Calculated properties

orthorhombic Cu$_4$La$_3$Si$_4$ [Immm, #71] by r2SCAN meta-GGA -> imaginary part of the interband dielectric function at 3 eV 17, imaginary part of the interband dielectric function at 5 eV 9.3
tetragonal AuGa$_2$Pt$_2$ [P4/mbm, #127] by r2SCAN meta-GGA -> imaginary part of the interband dielectric function at 0.5 eV 34, imaginary part of the interband dielectric function at 0.75 eV 22, imaginary part of the interband dielectric function at 1 eV 23, imaginary part of the interband dielectric function at 1.25 eV 27, imaginary part of the interband dielectric function at 1.5 eV 24, imaginary part of the interband dielectric function at 2 eV 21
Rh5Ir2Pt5 [C2/m] by r2SCAN meta-GGA -> imaginary part of the interband dielectric function at 3 eV 14, imaginary part of the interband dielectric function at 5 eV 4.0
Pd2Te2Se [P21/m] by r2SCAN meta-GGA -> imaginary part of the interband dielectric function at 0.5 eV 95, imaginary part of the interband dielectric function at 0.75 eV 64, imaginary part of the interband dielectric function at 1 eV 41, imaginary part of the interband dielectric function at 1.25 eV 31, imaginary part of the interband dielectric function at 1.5 eV 26, imaginary part of the interband dielectric function at 2 eV 18
MgAg2 [I4/mmm] by r2SCAN meta-GGA -> imaginary part of the interband dielectric function at 3 eV 6.4, imaginary part of the interband dielectric function at 5 eV 3.4
MgZr2S4 [P2/m] by r2SCAN meta-GGA -> imaginary part of the interband dielectric function at 0.5 eV 19, imaginary part of the interband dielectric function at 0.75 eV 5.0, imaginary part of the interband dielectric function at 1 eV 2.6, imaginary part of the interband dielectric function at 1.25 eV 1.6, imaginary part of the interband dielectric function at 1.5 eV 1.0, imaginary part of the interband dielectric function at 2 eV 0.51
Al8Fe4Dy [I4/mmm] by r2SCAN meta-GGA -> imaginary part of the interband dielectric function at 0.5 eV 56, imaginary part of the interband dielectric function at 0.75 eV 37, imaginary part of the interband dielectric function at 1 eV 32, imaginary part of the interband dielectric function at 1.25 eV 28, imaginary part of the interband dielectric function at 1.5 eV 22, imaginary part of the interband dielectric function at 2 eV 17
BaMg3In2 [P63/mmc] by r2SCAN meta-GGA -> imaginary part of the interband dielectric function at 0.5 eV 69, imaginary part of the interband dielectric function at 0.75 eV 39, imaginary part of the interband dielectric function at 1 eV 20, imaginary part of the interband dielectric function at 1.25 eV 27, imaginary part of the interband dielectric function at 1.5 eV 31, imaginary part of the interband dielectric function at 2 eV 18